Computed values

Formula; Space group; Case; Theory; Remark; Result
ordered Hf0.5Ti0.5I2.5Br0.5; No. 8; superlattice period 1 + 1; r2SCAN+D3(BJ); doubtful: the k-mesh, or the interpolation on it, may be too coarse; "spin polarisation in the vicinity of the Fermi level 52.67 %; maximum site-projected spin moment 0.745 μ_B"
Mn4FeCoGe2; P-4m2; 2 + 2 superlattice; PBEsol; doubtful: the average over energy may be far from the value at the Fermi level itself, and can even change the other way; spin polarisation in the vicinity of the Fermi level 58.94 %
Ga2Mn2Se5; -; 2D slab, bilayer, parallel stacking, Se over Se; LDA; doubtful; spin polarisation in the vicinity of the Fermi level -4.63 %
Fe3Co2Ir2Cu; P4/mmm; 2 + 2 superlattice; PBEsol; -; "spin polarisation in the vicinity of the Fermi level -10.19 %; maximum site-projected spin moment 2.714 μ_B"